{"formula": "amorphous In-Ga-Zn-O (In:Ga:Zn = 2:1:1)", "case": "O atom (bonded to 3 In at 2.13 to 2.28 Å), non-defective cell, melt-quench realization 7", "xc": "LAK on r²SCAN geometries", "remark": "such values missed their lab check; a learned potential made the glass", "quadrupole coupling C_Q of ¹⁷O [MHz]": 4.36}
{"formula": "a-InGaZnO4 (cooling rate 270 K/ps)", "case": "O atom (neighbours Zn at 1.96 Å (which has 4 O), Zn at 1.99 Å (5 O), In at 2.08 Å (4 O), Zn at 2.16 Å (4 O); 3.14 Å from the defect) at an O vacancy holding one H (charge +1; as H on metal; the missing O was bonded to 2 In and 1 Ga; nearest metals Ga at 1.5 Å, In at 2.2 Å, In at 2.7 Å, Ga at 3.5 Å and Ga at 3.6 Å)", "xc": "LAK on r²SCAN geometries", "remark": "such values missed their lab check; a learned potential made the glass", "quadrupole coupling C_Q of ¹⁷O [MHz]": -2.97, "field-gradient asymmetry η": 0.57}
{"formula": "amorphous In-Ga-Zn-O (In:Ga:Zn = 4:1:1)", "case": "O atom (bonded to 4 In; 3.49 Å from the defect) at interstitial H (charge -1; as H on metal; nearest metals In at 1.8 Å, In at 2.0 Å, In at 2.9 Å, In at 3.0 Å and Ga at 3.0 Å)", "xc": "DFT-r2SCAN", "remark": "such values missed their lab check; a learned potential made the glass; usually not the lowest form at this charge", "quadrupole coupling C_Q of ¹⁷O [MHz]": -2.74, "field-gradient asymmetry η": 0.48}
{"formula": "amorphous In-Ga-Zn-O (In:Ga:Zn = 2:2:1)", "case": "O atom (bonded to 1 In and 2 Ga at 1.85 to 2.15 Å), non-defective cell, melt-quench realization 3", "xc": "LAK on r²SCAN geometries", "remark": "such values missed their lab check; a learned potential made the glass", "quadrupole coupling C_Q of ¹⁷O [MHz]": 3.84}
{"formula": "amorphous In-Ga-Zn-O (In:Ga:Zn = 1:2:1)", "case": "O atom (bonded to 1 In, 1 Ga and 1 Zn; 2.87 Å from the defect) at an O vacancy holding one H (charge -1; as H on metal; the missing O was bonded to 1 In and 2 Ga; nearest metals In at 1.6 Å, Ga at 1.7 Å, Ga at 2.0 Å, Zn at 3.4 Å and In at 3.8 Å)", "xc": "HSE06 on r²SCAN geometries", "remark": "such values missed their lab check; a learned potential made the glass; metals trap two of the electrons, and in HSE06 such forms are almost never as stable as charge +1", "quadrupole coupling C_Q of ¹⁷O [MHz]": 6.28}
{"formula": "amorphous InZnO_x (In/Zn = 1/1)", "case": "O atom (bonded to 4 In; 3.08 Å from the defect) at interstitial H (charge -1; as H on metal; nearest metals Zn at 1.7 Å, In at 1.8 Å, Zn at 2.5 Å, In at 2.8 Å and Zn at 3.3 Å)", "xc": "LAK on r²SCAN geometries", "remark": "such values missed their lab check; a learned potential made the glass; usually not the lowest form at this charge", "quadrupole coupling C_Q of ¹⁷O [MHz]": 2.19}
{"formula": "amorphous In-Ga-Zn-O (In:Ga:Zn = 10:1:1)", "case": "O atom (of a hydroxyl; neighbours Ga at 1.95 Å (which has 4 O), In at 2.40 Å (6 O), In at 2.58 Å (6 O); H at 0.989 Å; 0.99 Å from the defect) at interstitial H (charge -1; as a hydroxyl; nearest metals Ga at 2.4 Å, In at 2.8 Å, In at 3.0 Å, In at 3.1 Å and In at 3.1 Å)", "xc": "LAK on r²SCAN geometries", "remark": "such values missed their lab check; a learned potential made the glass; metals trap two of the electrons, and in HSE06 such forms are almost never as stable as charge +1; includes a lasting rearrangement of the glass", "quadrupole coupling C_Q of ¹⁷O [MHz]": 6.48, "field-gradient asymmetry η": 0.82}
{"formula": "amorphous In-Ga-Zn-O (In:Ga:Zn = 1:1:4)", "case": "O atom (bonded to 1 In, 1 Ga and 1 Zn at 1.79 to 2.11 Å), non-defective cell, melt-quench realization 1", "xc": "r²SCAN with semicore states", "remark": "such values missed their lab check; a learned potential made the glass", "quadrupole coupling C_Q of ¹⁷O [MHz]": -4.71}
{"formula": "amorphous In-Ga-Zn-O (In:Ga:Zn = 5:1:6)", "case": "O atom (bonded to 3 In and 1 Zn; 2.95 Å from the defect) at an O vacancy (charge 0; the missing O was bonded to 1 In and 3 Zn; nearest metals In at 1.5 Å, Zn at 1.8 Å, Zn at 1.9 Å, Zn at 2.6 Å and Zn at 3.0 Å)", "xc": "DFT-r2SCAN", "remark": "such values missed their lab check; a learned potential made the glass", "quadrupole coupling C_Q of ¹⁷O [MHz]": 2.92, "field-gradient asymmetry η": 0.68}
{"formula": "amorphous GaZnO_x (Ga/Zn = 5/1)", "case": "O atom (bonded to 3 Ga at 1.81 to 1.96 Å), non-defective cell, melt-quench realization 1", "xc": "HSE06 on r²SCAN geometries", "remark": "such values missed their lab check; a learned potential made the glass; the sign means little, as η is near 1", "quadrupole coupling C_Q of ¹⁷O [MHz]": 5.27}
{"formula": "amorphous In-Ga-Zn-O (In:Ga:Zn = 1:3:2)", "case": "O atom (bonded to 2 Ga and 1 Zn; 3.62 Å from the defect) (the lower in coupling of 2 such) at interstitial H (charge -1; as a hydroxyl; nearest metals Ga at 2.4 Å, Zn at 2.6 Å, In at 2.9 Å, Zn at 3.0 Å and Zn at 3.0 Å)", "xc": "LAK on r²SCAN geometries", "remark": "such values missed their lab check; a learned potential made the glass; metals trap two of the electrons, and in HSE06 such forms are almost never as stable as charge +1; includes a lasting rearrangement of the glass", "quadrupole coupling C_Q of ¹⁷O [MHz]": 4.26}
{"formula": "amorphous In-Ga-Zn oxide (In:Ga:Zn = 1:1:2)", "case": "O atom (bonded to 1 In, 1 Ga and 1 Zn at 1.82 to 2.05 Å), defect-free, quenched sample 6", "xc": "DFT-r2SCAN", "remark": "such values missed their lab check; a learned potential made the glass; the sign means little, as η is near 1", "quadrupole coupling C_Q of ¹⁷O [MHz]": 4.85, "field-gradient asymmetry η": 0.94}
{"formula": "amorphous GaZnO_x (Ga/Zn = 1/2)", "case": "O atom (bonded to 1 Ga and 3 Zn at 1.84 to 2.14 Å), non-defective cell, melt-quench realization 2", "xc": "HSE06 on r²SCAN geometries", "remark": "such values missed their lab check; a learned potential made the glass; the sign means little, as η is near 1", "quadrupole coupling C_Q of ¹⁷O [MHz]": -3.47}
{"formula": "amorphous In-Ga oxide (In:Ga = 1:5)", "case": "O atom (bonded to 3 Ga; 3.57 Å from the defect) at interstitial H (charge -1; as a hydroxyl; nearest metals Ga at 2.5 Å, Ga at 2.5 Å, Ga at 2.7 Å, Ga at 3.0 Å and Ga at 3.1 Å)", "xc": "DFT-r2SCAN", "remark": "such values missed their lab check; a learned potential made the glass; metals trap two of the electrons, and in HSE06 such forms are almost never as stable as charge +1; includes a lasting rearrangement of the glass", "quadrupole coupling C_Q of ¹⁷O [MHz]": 7.43, "field-gradient asymmetry η": 0.23}
{"formula": "amorphous InZnO_x (In/Zn = 1/5)", "case": "O atom (bonded to 1 In and 3 Zn; 3.62 Å from the defect) at interstitial H (charge +1; as a hydroxyl; nearest metals Zn at 2.5 Å, Zn at 2.5 Å, Zn at 2.6 Å, Zn at 2.7 Å and Zn at 2.8 Å)", "xc": "DFT-r2SCAN", "remark": "such values missed their lab check; a learned potential made the glass; includes a lasting rearrangement of the glass", "quadrupole coupling C_Q of ¹⁷O [MHz]": -1.55, "field-gradient asymmetry η": 0.68}
{"formula": "amorphous InZnO_x (In/Zn = 1/2)", "case": "O atom (bonded to 3 Zn; 3.44 Å from the defect) at an O vacancy (charge +2; the missing O was bonded to 3 In and 1 Zn; nearest metals In at 2.3 Å, Zn at 2.5 Å, In at 2.7 Å, In at 3.2 Å and In at 3.3 Å)", "xc": "LAK on r²SCAN geometries", "remark": "such values missed their lab check; a learned potential made the glass", "quadrupole coupling C_Q of ¹⁷O [MHz]": 4.51}